DFT results

[r2SCAN+SOC] B2SiGe3P2 (C2) (remark: doubtful: it includes the strain energy of another functional's geometry): energy of formation = -0.07 eV per atom